Calculated properties

r2SCAN run on A15 V3Ge, Rh on the Ge site (Rh(Ge)), site fraction 1/8 finished: lattice parameter a = 4.735 Å, mean distance between the dopant and its 12 nearest neighbours = 2.661 Å, relative variation of the volume per atom = -0.076 %
r2SCAN run on CoSc7Br12 (R-3), Hf on the Sc site (Hf(Sc)) (next to 5 Br and 1 Co), dopant: Hf, 14.3% finished: lattice parameter a = 13.95 Å, lattice constant c = 9.512 Å, mean distance between the dopant and its 6 nearest neighbours = 2.733 Å, relative variation of the volume per atom = -1.110 %
r2SCAN run on NbScSi (I4/mmm) finished: lattice parameter a = 3.875 Å, lattice constant c = 14.77 Å
PBEsol run on TiSnS4 (P2221) finished: lattice parameter a = 5.520 Å, length of lattice vector b = 10.04 Å, lattice constant c = 5.493 Å
r2SCAN run on Ag2InSnTe4 (I-42m), Al substituting for Sn, 1 in 4 finished: lattice parameter a = 6.496 Å, lattice constant c = 13.05 Å, mean distance between the dopant and its 4 nearest neighbours = 2.681 Å, relative variation of the volume per atom = -2.062 %
r2SCAN run on Mo5Ta2 (R-3m) finished: lattice parameter a = 4.503 Å, lattice constant c = 19.39 Å, ρ_calc = 12.31 g/cm3, mean nearest-neighbour (NN) spacing = 2.716 Å, minimum nearest-neighbour distance = 2.655 Å
r2SCAN run on A15 Nb3Al (Pm-3n) finished: lattice parameter a = 5.183 Å; vs experiment: a = 5.18 Å (A15, metastable, argon jet quenched from 1940 C)
r2SCAN run on Al5PAsSb3 (R3m), Ge substituting for Al (next to 3 P and 1 Sb), 1 in 20 finished: lattice parameter a = 4.216 Å, lattice constant c = 51.37 Å, mean distance between the dopant and its 4 nearest neighbours = 2.622 Å, relative variation of the volume per atom = 0.493 %